Simulation summary

## MoNbRbO6 (P41, no. 76)
r2SCAN, quasi-harmonic to first order results
axial thermal expansivity (1/c)(dc/dT) at 300 K from the r2SCAN meta-GGA: -8.4 ppm/°C

## MoMg3N4 (Pmn21, no. 31)
r2SCAN with independent particles and HSE06's gap results
high-frequency dielectric constant ε∞ in the independent-particle approximation: 5.20
Abbe number Vd: 18.8
spread of the absorption onset energy E_onset between polarisations: 0.02 eV
α at λ = 589 nm: 0.00 per μm

## Cs2LiAgBr4 (P-4m2)
r2SCAN meta-GGA results
magnetic moment per atom: 0.00 μB per atom

## KBiTi2O6 (R3)
HSE06 hybrid DFT results
low-frequency dielectric constant: 17.8
observed: K0.5Bi0.5TiO3 (alloy, tetragonal perovskite, P4mm): static permittivity 512 (ceramic, 298 K, at 100 kHz, unpoled, 2 mol% MnO2 added, 94.8% dense)